Calculated properties

With BEEF-vdW, we obtain for BaCaLaNbO6 (I-4) (remark: doubtful: the cell and its end members may not have kept one structure) an alloy formation enthalpy from the I4/m parent compounds Ba2LaNbO6 and Ca2LaNbO6 of -5.376 meV atom⁻¹.